{"compound": "reaction Al(C2H5)2(Cp)* → Al(C2H5)2* + (Cp)* on Al-terminated Al3Ta(110)", "method": "RPBE//rev-vdW-DF2", "remark": "this method puts whole depositions too far uphill", "reaction energy (each species adsorbed separately) [eV]": -0.77}
{"compound": "clean In2O3(111) (bixbyite, space group Ia-3)", "system": "C atom (in C2H5S; bonded to 3 H and C) of reacted EtSH (split into C2H5S (on In) and H (on O)), coverage 0.56 × 10¹⁴ cm⁻²", "method": "r2SCAN+rVV10", "remark": "other products may be lower", "bond length C-H [Å]": 1.09, "bond length C-C [Å]": 1.52, "height above the adsorbate-free surface's top heavy atom [Å]": 2.9}
{"compound": "Mo2N", "space_group": "I4_1/amd", "system": "random distribution of Si on the Mo sublattice, 3.1 defects per 100 lattice sites, i.e. 5% of the Mo sublattice, static lattice, directionally averaged", "method": "r2SCAN + Kubo-Greenwood on PBEsol geometries", "remark": "not checked against measurements; the perfect host distorts too; even the perfect host changes shape in PBEsol, so it may not keep this structure", "residual resistivity [μΩ cm]": 79.7, "residual resistivity per defect concentration [μΩ cm per % of sites]": 26}
{"compound": "clean Mo(110)", "system": "surface Mo atom (bonded to 10 Mo, and to C and Pt of the adsorbate; level with the adsorbate-free surface's top heavy atom) beside intact adsorbed Pt(MeCp)Me3, coverage 0.89 × 10¹⁴ cm⁻²", "method": "PBEsol ΔSCF on r2SCAN+rVV10 geometries", "remark": "its lab check passed, but had no case like this; partly dissociated, with a bond stretched by over 18%", "core-level Mo 3d5/2 binding energy (from the Fermi level, calibrated to one measured line) [eV]": 227.84, "core-level Mo 3d5/2 binding-energy shift (relative to the substrate's own line) [eV]": -0.06}
{"compound": "t-ZrO2 (112) slab in vacuum (P42/nmc, 8 cation layers)", "system": "Miller indices referred to a 3.6 × 3.6 × 5.2 Å cell, 3 NH3 adsorbed per 37 Å² surface cell on each side", "method": "r2SCAN+rVV10", "remark": "not checked against measurements; it may have no barrier to the lower form; only metastable", "spacing between cation layers 1 and 2 (counted from the surface, mean of both faces) [Å]": 1.608, "spacing between cation layers 2 and 3 (counted from the surface, mean of both faces) [Å]": 1.927, "spacing between cation layers 3 and 4 (counted from the surface, mean of both faces) [Å]": 1.776, "spacing between cation layers 4 and 5 (counted from the surface, mean of both faces) [Å]": 1.847}
{"compound": "substitutional F on the O site in amorphous In-Ga-O (In:Ga = 1:2)", "system": "replacing O that was bonded to Ga at 1.88, 1.94, 2.03 and 2.07 Å, Fermi energy at the conduction band edge, with respect to ½F2 and ½O2", "method": "DD-PBE0", "remark": "a learned potential made the glass; not checked against measurements; one site in one model; includes a lasting rearrangement of the glass", "formation energy (charge -1) [eV]": 0.39}
{"compound": "LaRh2P2", "space_group": "P4/nmm", "system": "r2SCAN structure", "method": "LAK + Boltzmann transport with a constant relaxation time", "remark": "the same calculation in r2SCAN missed its lab check on Hall coefficients for a constant mean free path; so anisotropic that a polycrystal's value can lie far from the mean", "ordinary weak-field Hall coefficient at 295 K (negative if electron-like) (field along a) [×10⁻¹⁰ m³/C]": 4.82, "ordinary weak-field Hall coefficient at 295 K (negative if electron-like) (field along c) [×10⁻¹⁰ m³/C]": 3.39, "ordinary weak-field Hall coefficient at 295 K (negative if electron-like) (averaged over directions) [×10⁻¹⁰ m³/C]": 4.35}
{"compound": "vacant O site near the boundary between non-crystalline SiO2 and non-crystalline InGaZnO4", "system": "a-InGaZnO4 side, 3.1 Å from interface 2, local coordination 1 Ga + 1 In + 1 Zn", "method": "HSE", "remark": "one site in one model; a metastable level; the glass itself may hold the carrier; not converged with the cell's size; a lower structure may be missing; this method missed its lab check; includes rebonding", "vertical level above valence band of amorphous InGaZnO4 (charge +1 to +2) [eV]": 1.02, "relaxation energy after the vertical transition (charge +1 to +2) [eV]": 1.42, "mass-weighted displacement ΔQ between the charge states (+2/+1) [amu^½ Å]": 8.9}
{"compound": "a free-standing (11-20) film of 3 cation layers cut from α (corundum, R-3c) Al2O3", "system": "indexed on a 4.8 × 4.8 × 13.0 Å cell, bare", "method": "r2SCAN+rVV10", "remark": "not checked against measurements; it may have no barrier to the lower form; only metastable", "spacing between cation layers 1 and 2 (counted from the surface, mean of both faces) [Å]": 2.363}
{"compound": "hydrogen interstitial (H_i) in amorphous In-Ga oxide with In:Ga = 1:5", "system": "averaged across sites", "method": "HISS + transition-state theory with r2SCAN prefactors", "remark": "a learned potential made the glass; not checked against measurements", "log10 of the lowest-barrier hop's rate per second (charge +1, the proton moves to another O, at 100 °C)": 1.9, "log10 of the lowest-barrier hop's rate per second (charge +1, the proton moves to another O, at 250 °C)": 5.1, "log10 of the lowest-barrier hop's rate per second (charge +1, the proton moves to another O, at 400 °C)": 6.8}
{"compound": "reaction Al(CH2CHCH2)(N(CH3)2)* → Al(N(CH3)2)* + CH2CHCH2* on Al/Co-terminated CoAl(110)", "method": "RPBE//rev-vdW-DF2", "remark": "this method puts whole depositions too far uphill", "reaction energy (each species adsorbed separately) [eV]": -0.66}
{"compound": "clean Ru(0001)", "system": "Cl atom (bonded to 3 Ru of the surface; one of 2 alike) of reacted InCl3 (split into ClIn (on Ru) and 2 × Cl (on Ru)), coverage 0.99 × 10¹⁴ cm⁻²", "method": "r2SCAN+rVV10", "remark": "other products may be lower", "shortest bond length Cl-Ru (to the surface) [Å]": 2.46, "longest bond length Cl-Ru (to the surface) [Å]": 2.48, "height above the adsorbate-free surface's top heavy atom [Å]": 1.9}
{"compound": "Ga2MgSc2", "space_group": "P4/mbm", "system": "structure optimized with r2SCAN", "method": "HSE", "ballistic conductance per area (across the (001) plane) [×10¹⁵ S/m²]": 0.542, "ballistic conductance per area (across the (100) plane) [×10¹⁵ S/m²]": 0.345, "ballistic conductance per area (across the (110) plane) [×10¹⁵ S/m²]": 0.346, "ballistic conductance per area (across the (101) plane) [×10¹⁵ S/m²]": 0.530, "ballistic conductance per area (across the (111) plane) [×10¹⁵ S/m²]": 0.510}
{"compound": "Pbcn-phase HfO2 with Pb substituting 3.12% of the cations, compensated by O vacancies at 1.56% of O sites", "system": "relaxed lattice parameters and positions (zero stress), one Hf31PbO63 SQS, no configurational averaging", "method": "HSE06 on r2SCAN+rVV10 geometries", "remark": "not checked against measurements", "energy relative to the polar Pca21 phase [meV per formula unit]": 4.4}
{"compound": "gaseous TeOF2⁻", "system": "doublet, anion of: difluorooxotellurium", "method": "ωB97X-D3(BJ)", "zero-point energy [eV]": 0.141}
{"compound": "diamond cubic Si", "system": "Ta in an interstitial position (Ta_i), μ_tot(q = +2) = 3 μB, μ_tot(q = +1) = 2 μB", "method": "DD-r2SCAN", "remark": "the spin is unsure; such values missed their lab check", "emission width at 0 K (electron capture at charge +2) [eV]": 0.11, "emission width at 0 K (hole capture at charge +1) [eV]": 0.11}